[r²SCAN+rVV10] rhombohedral In2Ta3Te6 [R32]: ⟨ε2^inter⟩ (800–2500 nm) = 5.6
[DFT-r2SCAN] SrIrZn2Ga [P4/mmm]: formation energy = -0.45 eV/atom
[DFT-r2SCAN] YPt3Ga2 [P63/mmc]: L* = 70, redness (a*) = 7, CIELAB b* = 4, chroma C* = 8
[DFT-r2SCAN] tetragonal BaPdAgSn2 [I-4m2]: reflectance at a wavelength of 450 nm = 41 %, reflectance at a wavelength of 550 nm = 39 %, reflectance at a wavelength of 633 nm = 52 %, reflectance at a wavelength of 650 nm = 52 %
[DFT-r2SCAN] tetragonal MgMnIr4Ga2 [P4/mmm]: formation energy = -0.52 eV/atom
[r²SCAN+rVV10] monoclinic Tl3Dy2AcTe6 [C2/m]: valence-band hole effective mass at an angle of 6° to the reciprocal axis c* = 0.19 m_0, b-axis hole mass mh,b = 0.28 m_0, effective mass of holes at 6° to the a-axis = 0.29 m_0
[DFT-HSE06] orthorhombic C6H4CrErNO6 [P212121] (remark: 4f levels left out): theoretical band gap = 3.59 eV
[r²SCAN+rVV10] monoclinic Li2Sr2UTe5 [C2/m]: energy above the hull (EAH) = 39 meV per atom, E_coh = 4.01 eV/atom, calculated density = 5.62 g/cm^3, SOC-corrected formation energy = -1.438 eV/atom